Computed values

Calculations on La₄O₄SeS₂ [Amm2] with r2SCAN yield a volume of 20.6 Å³ per atom.